{"formula": "RbPd2O3", "sg": "R-3m", "xc": "DFT-HSE06", "theoretical bandgap [eV]": 1.87}
{"formula": "N4 Ti3 V1", "sg": "No. 221", "xc": "DFT-HSE06", "theoretical bandgap [eV]": 0.00}